- nickel diffusing along a symmetric Σ3 (112)[11̄0] tilt boundary in FCC aluminum: DFT-PBEsol (remark: the same calculation in r2SCAN missed its lab check) segregation energy referenced to the solute's lowest-energy site in bulk Al (negative values favor segregation) -0.64 eV